## Al(N(CH3)3) adsorbed on Mo(110)
rev-vdW-DF2 results
shortest interfacial Al–Mo bond, adsorbate Al to surface Mo: 2.54 Å
intramolecular Al–N bond length of the adsorbed species: 2.04 Å
intramolecular C–N bond length of the adsorbed species: 1.49 Å